Computed values

compound  symmetry  case  method  remark  result
TiZrC₂ (112̄0) surface  R3̄m, No. 166  slab thickness = 9.5 Å  LDA  -  calculated band gap 0.00 eV
SnTe2  C2/m  Se substituting for Te, 1 in 16  LDA  doubtful  substitution energy -0.14 eV
Zn₄Hg₃CdS₈  P3m1, No. 156  Al(Zn) (site 2 of 4), sublattice concentration 1/12  r2SCAN  -  lattice constant a 3.985 Å; lattice constant c 26.54 Å; mean distance from the doped site to its 4 nearest neighbours 2.316 Å; change in volume per atom 1.128 %
SnHgSe2  R3m  -  LDA  -  elastic constant C13 8.43 GPa; elastic constant C33 51.21 GPa; elastic constant C44 11.15 GPa; Poisson's ratio (Hill average) 0.234
CdAg₂SiSSe₃ (010) surface  Cm, No. 8  slab thickness = 8.2 Å  r2SCAN  -  electron affinity 4.36 eV
NbTaK₂O₆  Imm2, No. 44  Ba(K), sublattice concentration 1/8  r2SCAN  -  lattice constant a 5.667 Å; lattice constant b 8.014 Å; lattice constant c 5.667 Å; mean distance from the doped site to its 12 nearest neighbours 2.818 Å; change in volume per atom 0.169 %
ScSbNi₂O₆  R3, No. 146  Zn(Ni) (site 2 of 2), sublattice concentration 1/8  OFR2  -  net spin moment of the cell 2 μB; largest spin moment on one atom 1.533 μB
TiRu4Si3  Pmmm  -  PBEsol  -  bulk modulus 267 GPa